Calculated properties

[RPA+rSE@PBEsol//r2SCAN+rVV10] AlMe3 adsorbed on α-quartz SiO2(10-10) with 7.6 vicinal silanols per nm², molecular adsorption, coverage 0.76 nm⁻² (remark: not checked against measurements; counts from the monomer, though the vapour can be largely dimers): E_ad (negative values indicate attraction to the surface) = -1.03 eV